Calculated properties

compound, symmetry, functional, formation enthalpy [eV per atom]
trigonal CsKZn2Bi2, P-3m1, PET-OMat-S (machine-learned potential), -0.26